First-principles data

Q: What does TPSSh give for tetragonal In₂AlAsSb₂ (space group #119) (+1.5% (001) biaxial strain)?
A: The computed min. direct gap is 0.538 eV.

Q: What does hybrid DFT (HSE06) give for tetragonal Y₂GeMoO₈ (space group #82)?
A: The computed min. direct gap is 4.170 eV.

Task: estimate the DFT (r2SCAN) result for orthorhombic ordered Sn₀.₅Si₀.₅O₂ (space group #65).
Answer: computed min. direct gap 2.986 eV

Q: What does HSE06+D3(BJ) give for monoclinic Hg₃GeSe₄ (space group #5)?
A: The computed min. direct gap is 2.334 eV, the harmonic average of the effective mass of holes over crystal directions is 0.878 m₀, the polycrystalline shear modulus in the Voigt-Reuss-Hill approximation is 8.51 GPa, the VRH Young's modulus is 22.52 GPa and the νH is 0.323.

Q: What does hybrid DFT (HSE06) give for monoclinic ordered MoSe₀.₂₅Te₁.₇₅ (space group #8)?
A: The computed min. direct gap is 1.294 eV.

Task: estimate the optPBE-vdW result for TeICl (space group P1).
Answer: computed min. direct gap 0.975 eV

Task: estimate the DFT-PBEsol result for Pb2GeTe2F2 (space group P-4m2) (on the lattice of Ba2GeTe2F2).
Answer: computed min. direct gap 0.483 eV

Q: What does vdW-DF-C09 give for monoclinic Rb₂YBiTe₄ (space group #10)?
A: The computed min. direct gap is 1.635 eV.

Q: What does DFT (r2SCAN) give for KNbO3 (space group Amm2) (+2.25% shear strain between [001] and [100])?
A: The computed min. direct gap is 3.502 eV.

Q: What does DD-PBE0 give for tetragonal ordered Ge₀.₂Si₀.₈ (space group #119) (pressure: 1 GPa)?
A: The computed min. direct gap is 0.891 eV.

Task: estimate the revM06 result for tetragonal SrGeN₂ (space group #122).
Answer: computed min. direct gap 5.858 eV

Task: estimate the HLE17 result for trigonal CaPbWO₆ (space group #149).
Answer: computed min. direct gap 1.989 eV

Q: What does hybrid DFT (HSE06) give for CsZnGaF6 (space group P312)?
A: The computed min. direct gap is 7.463 eV and the harmonic average of the effective mass of holes over crystal directions is 4.216 m₀.

Q: What does DFT (LDA) give for monoclinic SnHf₂S₂Se₄ (space group #5) (remark: doubtful: the gap is so narrow that the bands may be crossed or inverted)?
A: The computed min. direct gap is 0.372 eV.

Task: estimate the hybrid DFT (HSE06) result for tetragonal K₂SeCl₄ (space group #139).
Answer: computed min. direct gap 3.501 eV

Task: estimate the HSE06+D3(BJ) result for orthorhombic ordered ZnCl₁.₅Br₀.₅ (space group #25).
Answer: computed min. direct gap 4.561 eV, harmonic average of the effective mass of holes over crystal directions 1.332 m₀, polycrystalline shear modulus in the Voigt-Reuss-Hill approximation 10.32 GPa, VRH Young's modulus 26.40 GPa and νH 0.279